DFT results

r2SCAN shifted to the HSE06 gap run on orthorhombic La2SnO2S3 in Pnma, no. 62 finished: n_a(589 nm) = 2.45, RI at 589 nm (along b) = 2.61, n_c(589 nm) = 2.40
r2SCAN meta-GGA run on tetragonal AuInSn in P42/mmc, no. 131 finished: ΔH_f = -0.18 eV/atom
r2SCAN+rVV10 run on RbNpPo2 in R-3m finished: nearest-neighbour bond length d(Np–Po) = 3.26 Å, nearest-neighbour bond length d(Rb–Po) = 3.70 Å
r2SCAN meta-GGA run on NbSnSb in Fddd finished: ΔH_f = -0.22 eV/atom